DFT results

formula & symmetry & theory & a [Å] & b [Å] & lattice parameter c [Å] \\
\hline
TiCoP & Pnma, #62 & GGA-PBE & 6.027 & 3.551 & 6.844 \\